First-principles data

[rev-vdW-DF2] CHCHCHCHCH + O → CHCHCHCHC + OH reaction with all species adsorbed on Rh(111): C-H distance in the transition state (breaking bond) = 1.42 Å, H-O distance in the transition state (forming bond) = 1.29 Å, magnitude of the transition state's imaginary frequency (rigid slab) = 1721 cm-1, net Bader charge on the adsorbate in the transition state = -1.04 e, zero-point correction to the forward barrier = -0.15 eV
[binary-encounter-Bethe (BEB) theory on Hartree-Fock orbitals with an ωB97M-V threshold] gaseous Al(OEt)2, name: diethoxoaluminium (remark: not checked against measurements): peak total electron-impact ionization cross section = 16.3 Å², electron energy at the peak of the ionization cross section = 78 eV
[rev-vdW-DF2] Ta(NH₂)(HF)F₃/ε-TaN(101̄1) (N-terminated surface): Ta-N bond length within the adsorbate = 2.14 Å, longest N-H bond length within the adsorbate = 1.03 Å
[RPBE on r2SCAN+rVV10 geometries] single Al atom on free-standing graphene with a V_C monovacancy, 2% biaxial tensile strain (remark: the same calculation in r2SCAN+rVV10 missed its lab check): binding energy (at its deepest site, against the free atom, positive if bound) = 5.36 eV, energy relative to the free atom (at the transition state for passing through) = -4.47 eV, energy relative to an adatom on the pristine sheet (at its deepest site) = -4.54 eV, energy relative to an adatom on the pristine sheet (at the transition state for passing through) = -3.65 eV
[rev-vdW-DF2//r2SCAN+rVV10] (2×1)-reconstructed Si(100) with OH/H-capped dimers (one of each per dimer, every OH on the same side of the row) after OH→F exchange of 1.7 per nm², simulation cell with a 1.18 nm² cross-section parallel to the surface (remark: r2SCAN+rVV10 missed its lab check on level shifts): shift of the vacuum level from the unmodified surface (against the potential deep in the slab) = 0.47 eV
[hybrid DFT (HSE06)] Cl on O's site in amorphous In-Zn oxide (In:Zn = 1:2), at an O site originally bonded to Zn at 1.95 Å, Zn at 2.03 Å, In at 2.12 Å, In at 2.51 Å (remark: a learned potential made the glass; not checked against measurements; one site in one model; includes a lasting rearrangement of the glass): transition level below conduction band (+1/-1) = -0.88 eV
[DFT (r2SCAN)] a-InGaZnO₄ cooled at a rate of 270 × 10¹² K/s, O atom (bonded to 2 Ga and 1 Zn; 3.25 Å from the defect) at interstitial H (charge -1; as a hydroxyl; nearest metals Zn at 2.4 Å, Ga at 2.4 Å, Ga at 2.5 Å, In at 2.7 Å and Zn at 2.7 Å) (remark: not checked against measurements; a learned potential made the glass; the structure isn't a minimum in HSE06; it may ionize in a larger cell; metals trap two of the electrons, and in HSE06 such forms are almost never as stable as charge +1; without the cell's charged background, about 0.2 eV higher per unit of positive charge; with the core hole its sign may differ): initial-state O 1s binding-energy shift (relative to its element's mean in the defect-free film) = 0.23 eV, initial-state O 1s binding-energy shift (relative to the same atom without the defect) = 0.02 eV
[RPBE//rev-vdW-DF2] MoOCl₂* → MoCl₂* + O* on Mo(110) (remark: the saddle has no imaginary mode on a rigid slab): activation barrier from the adsorbed reactant = 0.04 eV